Calculated properties

| compound | theory | remark | result |
|---|---|---|---|
| substitutional S on the Se site in freestanding 2H-WSe2 monolayer | HSE06 hybrid DFT | a lower bound, as the guest's own compounds aren't counted; not checked against measurements | E_form (neutral, W-rich, α-S reservoir) -1.37 eV; E_form (neutral, Se-rich, α-S reservoir) -0.39 eV |
| substitutional Cr on the Mo site in freestanding 2H-MoSe2 monolayer | rev-vdW-DF2 | its spin or shape changed in this method; not checked against measurements | E_f (q = 0) relative to bcc Cr and bcc Mo 0.72 eV |